DFT results

DFT (PBEsol) predicts that Hf1 Si2 Ti1 (space group No. 38) (on the lattice of HfTiGe2) has a mean distance to the nearest neighbour of 2.635 Å and a mean distance from the Si site to its 12 nearest neighbours of 2.916 Å.
DFT (PBEsol) gives Cd3 Hg2 S4 Se1 (space group No. 160) (on the lattice of Hg2Zn3S4Se) a mean distance to the nearest neighbour of 2.416 Å and a mean distance from the Cd site to its 4 nearest neighbours of 2.419 Å.
DFT (PBE) predicts that Au3 Cs1 O2 (space group No. 164) (-2.25% biaxial strain in the (10-10) plane, other dimensions held) has a mean distance to the nearest neighbour of 2.339 Å, a shortest distance from O to its first shell of neighbours of 2.042 Å and a longest distance from O to its first shell of neighbours of 2.046 Å.
r2SCAN meta-GGA gives Ge7SeTe6 (space group R3) (-3.6% biaxial strain in the (0001) plane, other dimensions held) a mean distance to the nearest neighbour of 2.699 Å, a shortest distance from Se to its first shell of neighbours of 2.580 Å and a longest distance from Se to its first shell of neighbours of 2.580 Å.
DFT (PBE) predicts that Ca1 Ga4 O7 (space group No. 15) (-3% uniaxial strain along [001], other dimensions held) has a mean distance to the nearest neighbour of 1.878 Å, a shortest distance from Ga to its first shell of neighbours of 1.816 Å and a longest distance from Ga to its first shell of neighbours of 1.899 Å.
DFT (PBE) gives a two-dimensional (2D) nanosheet of S1 Se3 Ti2 a mean distance to the nearest neighbour of 2.486 Å, a height between the outermost atoms of 3.199 Å, a lattice constant a of 3.507 Å, a lattice constant b of 12.15 Å and a mean distance from the Ti site to its 6 nearest neighbours of 2.531 Å.
DFT (PBEsol) gives Ba2SnTiO6 (space group Amm2) (+1.5% uniaxial strain along [001], other dimensions held) a mean distance to the nearest neighbour of 2.120 Å, a shortest distance from Sn to its first shell of neighbours of 2.054 Å and a longest distance from Sn to its first shell of neighbours of 2.082 Å.
DFT (PBEsol) predicts that As1 Ga2 P1 (space group No. 115) (on the lattice of In2PAs) has a mean distance to the nearest neighbour of 2.577 Å and a mean distance from the Ga site to its 4 nearest neighbours of 2.591 Å.
rev-vdW-DF2 gives Mo1 Se6 Sn2 (space group No. 148) (on the lattice of MoSn2S6) a mean distance to the nearest neighbour of 2.556 Å and a mean distance from the Se site to its 3 nearest neighbours of 2.641 Å.
DFT (PBE) predicts that La3Al (space group Pm-3m) (on the lattice of La3In) has a mean distance to the nearest neighbour of 3.590 Å and a mean distance from the Al site to its 12 nearest neighbours of 3.590 Å.
DFT (PBE) predicts that tantalum metal (space group No. 229) (+3.38% shear strain between [110] and [001]) has a mean distance to the nearest neighbour of 2.829 Å, a shortest distance from Ta to its first shell of neighbours of 2.829 Å and a longest distance from Ta to its first shell of neighbours of 2.920 Å.
rev-vdW-DF2 predicts that As1 B3 N2 (space group No. 187) (on the lattice of B3N2P) has a mean distance to the nearest neighbour of 1.715 Å and a mean distance from the As site to its 3 nearest neighbours of 2.254 Å.
DFT (PBEsol) predicts that C1 Hf1 N1 Zr1 (space group No. 160) (+3% biaxial strain in the (0001) plane, other dimensions held) has a mean distance to the nearest neighbour of 2.327 Å, a shortest distance from Hf to its first shell of neighbours of 2.317 Å and a longest distance from Hf to its first shell of neighbours of 2.328 Å.
DFT (PBE) gives a sheet of Ti3Se5S (+0.5% biaxial strain in its plane) a mean distance to the nearest neighbour of 2.503 Å, a height between the outermost atoms of 3.107 Å, a shortest distance from Ti to its first shell of neighbours of 2.421 Å and a longest distance from Ti to its first shell of neighbours of 2.584 Å.
DFT-LDA predicts that Mg1 O2 Zn1 (space group No. 156) (+2% biaxial strain in the (0001) plane, other dimensions held) has a mean distance to the nearest neighbour of 1.980 Å, a shortest distance from Zn to its first shell of neighbours of 1.980 Å and a longest distance from Zn to its first shell of neighbours of 1.993 Å.
DFT (PBEsol) gives BaSrGa4Te8 (space group C2) (+1.5% uniaxial strain along [001], other dimensions held) a mean distance to the nearest neighbour of 2.763 Å, a shortest distance from Ga to its first shell of neighbours of 2.645 Å and a longest distance from Ga to its first shell of neighbours of 2.659 Å.